Calculated properties

wurtzite gallium nitride in P6_3mc, #186, point defect Hf_Ga, charge +1
functional: HSE06
remark: from a small supercell, whose images affect the defect strongly
Hf–N distance to the 3 nearest N neighbors: 2.02 Å
k_stretch(Hf–N) for the 3 nearest N atoms: 15.8 eV/Å²
distance between Hf and its 4th closest N neighbour: 2.04 Å
k_stretch(Hf–N) for the 4th nearest N: 14.2 eV/Å²